SrHfO$_3$ perovskite with 1 W on Hf sites and 1 strontium vacancy per 8 f.u., lowest arrangement found, stress-free, space group P1, pseudocubic axes a ≤ b ≤ c, single domain at 0 K and fixed strain by PBEsol (remark: not checked against measurements; the cell is polar, so this may be a frozen ferroelectric's response) => a-axis large-signal dielectric constant κ for a ±1 MV/cm field swing 43.7, polarization change ΔP along a under 1 MV/cm applied in the dielectrically stiffer sense 3.63 μC/cm2, ESD at 1 MV/cm along a (stiffer bias polarity) 1.78 J/cm³, induced polarization P$_{ind}$ (1 MV/cm, E ∥ a, softer sense) 3.93 μC/cm2, stored energy density at 1 MV/cm along a (softer field polarity) 1.97 J/cm³
LaLuO$_3$ crystallized in a perovskite lattice, (111) film at 0% biaxial strain, space group Pnma, pseudocubic axes a ≤ b ≤ c, single domain at 0 K and fixed strain by PBEsol (remark: not checked against measurements) => out-of-plane dielectric constant between fields of ±1 MV/cm 32.2, induced out-of-plane polarisation at a field of 1 MV/cm 2.77 μC/cm2, dielectric energy storage density under a field of 1 MV/cm perpendicular to the film 1.38 J/cm³
Sr$_5$Ti$_4$O$_{13}$:Ca (Ruddlesden-Popper structure, 1 Ca in place of Sr per 2 f.u.), stress-free, space group P1, the ideal Ruddlesden-Popper cell's axes a ≤ b, single domain at 0 K and fixed strain by r²SCAN+rVV10 with PBEsol's Born charges and ε∞ (remark: this method missed its lab check; the cell is polar, so this may be a frozen ferroelectric's response) => a-axis large-signal dielectric constant κ for a ±1 MV/cm field swing 163, polarization change ΔP along a under 1 MV/cm applied in the dielectrically stiffer sense 14.22 μC/cm2, ESD at 1 MV/cm along a (stiffer bias polarity) 5.23 J/cm³, induced polarization P$_{ind}$ (1 MV/cm, E ∥ a, softer sense) 14.48 μC/cm2, stored energy density at 1 MV/cm along a (softer field polarity) 5.33 J/cm³
(111) rs-SrO/rs-BaO SL, 3 and 1 cation planes in turn, stress-free, space group R-3m, pseudocubic axes a ≤ b ≤ c, single domain at 0 K and fixed strain by r²SCAN+rVV10 with PBEsol's Born charges and ε∞ (remark: not checked against measurements) => dielectric constant κ normal to the layers, averaged over the field range ±1 MV/cm 21.1, induced dipole moment per unit volume perpendicular to the layers at 1 MV/cm 1.78 μC/cm2, energy-storage density W at E = 1 MV/cm (E ⊥ layers) 0.88 J/cm³